DFT results

r²SCAN run on Pd diffusion along the Σ5 (310)[001] symmetric tilt grain boundary in fcc Au (remark: this method missed its lab check; may depend on the cell's width) finished: Pd interstitial(cy) migration barrier along [001] = 0.48 eV, Pd interstitial(cy) migration barrier along [1-30] = 0.48 eV